Calculated properties

AuIn in I41/amd was studied in HSE06, where its density of states within about 0.2 eV of the Fermi level equals 0.316 states/eV per atom.
Within PBEsol, Sn3GeO8 in P-4m2 (at 5 GPa) is found to have a volume of 13 Å³/atom.
HfSnTe4 in P-1 was studied in r2SCAN, where its density of states within about 0.4 eV of the Fermi level equals 0.391 states/eV per atom.
Within r2SCAN, Pb2Cd2S3Se in R-3m is found to have a calculated band gap of 0.9 eV.
Within PBEsol, PbMnF6 in R-3 is found to have an energy of formation of -2.4 eV/atom.
Within r2SCAN, CuPdAg4 in Pmmm is found to have a lowest optical phonon at the zone centre (negative if imaginary) of 52.34 cm⁻¹.
Within LDA+SOC, Zr3S4Te2 in P-3m1 ((0001) biaxial strain, ε = +1%) is found to have a density of states within about 0.2 eV of the Fermi level of 0.264 states/eV per atom.
RbSiH2 in C2 was studied in LDA, where its mean electron mass equals 0.47 m_e.
AuNiS2 in R-3m was studied in HSE06, where its density of states within about 0.2 eV of the Fermi level equals 0.589 states/eV per atom and its mean Fermi velocity equals 4.042 10⁵ m/s.
Ba2AuP in Fm-3m was studied in MACE-MPA-0 (machine-learned potential), where its volume equals 31 Å³/atom.
SiSn in I213 was studied in PBEsol, where its lattice constant a equals 7.145 Å, its density equals 5.347 g/cm³ and its mean distance to the nearest neighbour equals 2.598 Å.
Within PET-OMat-S (machine-learned potential), Cd3ZnSe4 in Amm2 (+2.4% shear deformation between [010] and [100]) (remark: without LO-TO splitting) is found to have a top optical phonon of 183 cm-1.
Within r2SCAN, MgCdZn2S4 in P-42m (+2% equibiaxial strain in (001), other strain components zero) (remark: without LO-TO splitting) is found to have a top optical phonon of 331 cm-1.
Within PBEsol, Mo3Rh in P63/mmc is found to have a lowest optical phonon at the zone centre (negative if imaginary) of 46.18 cm⁻¹.
Within PBEsol, PtCu4 in I4/m is found to have an energy of formation of -0.1 eV/atom.
Within MACE-MPA-0 (machine-learned potential), In3Al3N2As4 in P3m1 (remark: doubtful: the cell is unstable against strain in DFT) is found to have an elastic constant C11 of -8.23 GPa, an elastic constant C12 of 155.1 GPa, an elastic constant C13 of 55.19 GPa, an elastic constant C33 of 152.2 GPa and an elastic constant C44 of 16.76 GPa.